{"formula": "hafnium zirconate (HfZrO4)", "sg": "Cmmm, orthorhombic", "case": "substitutional Sb impurity at the Hf site, with the pure elements as reservoirs", "xc": "HSE06 hybrid DFT", "remark": "a hybrid suits this metal reservoir poorly; not checked against measurements", "defect formation energy E^f for a mid-gap Fermi level [eV]": 6.75, "favoured charge state with the Fermi energy at the middle of the band gap [e]": 1, "formation energy in the +1 charge state with the Fermi level at the valence band maximum [eV]": 4.09, "formation energy in the -1 charge state with the Fermi level at the valence band maximum [eV]": 11.01}
{"formula": "4H-SiC", "sg": "P63mc", "case": "Ge on Si's site, on the 2b site with 4 C neighbours at a mean 1.89 Å, with the pure elements as reservoirs", "xc": "r2SCAN with HSE06 band edges", "remark": "not checked against measurements", "defect formation energy E^f for a mid-gap Fermi level [eV]": 1.39, "favoured charge state with the Fermi energy at the middle of the band gap [e]": 0.00}
{"formula": "monoclinic zirconium oxide", "sg": "P21/c, monoclinic", "case": "Mo interstitial, with the pure elements as reservoirs", "xc": "rev-vdW-DF2 with HSE06 band edges", "remark": "a lower state may be missing; an unsure finite-size correction; not checked against measurements", "defect formation energy E^f for a mid-gap Fermi level [eV]": 3.14, "favoured charge state with the Fermi energy at the middle of the band gap [e]": 3}
{"formula": "zinc(II) oxide (ZnO)", "case": "B interstitial, with the pure elements as reservoirs", "xc": "r2SCAN with HSE06 band edges", "remark": "a lower state may be missing; an unsure finite-size correction; not checked against measurements", "defect formation energy E^f for a mid-gap Fermi level [eV]": -1.11, "favoured charge state with the Fermi energy at the middle of the band gap [e]": 3}
{"formula": "hafnon (hafnium orthosilicate)", "case": "Zn interstitial, with the pure elements as reservoirs", "xc": "rev-vdW-DF2 with HSE06 band edges", "remark": "a lower state may be missing; not checked against measurements", "defect formation energy E^f for a mid-gap Fermi level [eV]": 3.54, "favoured charge state with the Fermi energy at the middle of the band gap [e]": 2}
{"formula": "cubic Sc2O3", "sg": "Ia-3", "case": "Sn on Sc's site, on the 8a site with 6 O neighbours at a mean 2.12 Å, with the pure elements as reservoirs", "xc": "HSE06 hybrid DFT", "remark": "a hybrid suits this metal reservoir poorly; not checked against measurements", "defect formation energy E^f for a mid-gap Fermi level [eV]": 5.35, "favoured charge state with the Fermi energy at the middle of the band gap [e]": 1, "formation energy in the +1 charge state with the Fermi level at the valence band maximum [eV]": 2.49, "formation energy in the -1 charge state with the Fermi level at the valence band maximum [eV]": 11.35}
{"formula": "c-boron monoarsenide", "case": "substitutional Cl impurity at the As site, with the pure elements as reservoirs", "xc": "r2SCAN with HSE06 band edges", "remark": "a lower state may be missing; not checked against measurements", "defect formation energy E^f for a mid-gap Fermi level [eV]": 4.11, "favoured charge state with the Fermi energy at the middle of the band gap [e]": 0.00}
{"formula": "CuAu-ordered GaAlAs2", "sg": "P-4m2", "case": "Cu on Ga's site, an ordered alloy, with the pure elements as reservoirs", "xc": "r2SCAN with HSE06 band edges", "remark": "not checked against measurements", "defect formation energy E^f for a mid-gap Fermi level [eV]": 1.85, "favoured charge state with the Fermi energy at the middle of the band gap [e]": -2}